Calculated properties

With HSE06, we obtain for the Sn–Fe complex (SnGa–FeGa) in α-gallium mononitride (charge +1, spin 5/2, about Cs symmetry, nucleus: Ga with 4 N at 1.94 to 1.95 Å, 3.19 Å from the atom with the most spin, mean of 2 alike) (remark: the isotropic part lacks core polarization) a gallium-69 contact hyperfine constant of 5.90 MHz and a Ga-69 dipolar hyperfine constant A_dip (A∥ = A_iso + 2A_dip) of 0.97 MHz. Calculations on the vacancy–Hf complex (VGa–HfGa) in monoclinic gallium sesquioxide (charge 0, spin 1, on the Ga site with 4 O at a mean 1.84 Å and the Ga site with 4 O at a mean 1.84 Å, about C2h symmetry, nucleus: Ga with 4 O at 1.83 to 1.88 Å, 3.28 Å from the atom with the most spin, mean of 4 alike) with r2SCAN on HSE06 geometries (remark: the isotropic part lacks core polarization; in a test radical the isotropic part was over 25% off the all-electron value) yield a gallium-69 contact hyperfine constant of -1.63 MHz and a Ga-69 dipolar hyperfine constant A_dip (A∥ = A_iso + 2A_dip) of 0.19 MHz.